First-principles data

[HSE06@PBE] rutile SnO2 [P42/mnm], +1% biaxial strain in the (001) plane: computed smallest direct gap = 2.256 eV; vs lab value: unstrained SnO2 (rutile, P42/mnm): band gap 3.5 eV